Simulation summary

Formula  Space group  System  Theory  Remark  Theoretical VBM–CBM gap [eV]  measured
S  P3121  -  GW (G0W0@PBE)  -  4.3  S (Fddd): band gap 2.5 eV
VSn3S7Se  P3m1  +2% biaxial strain in the (0001) plane  r²SCAN  -  0.0  -
2H-WSe2  -  -1% biaxial strain in the (0001) plane  HSE06  doubtful: the step to a band edge, which was taken from another method's bands, may not hold here  1.3  unstrained WSe2 (P63/mmc): band gap 1.2 eV (indirect)
RuNiCu  P3m1  -  LAK  -  0.0  -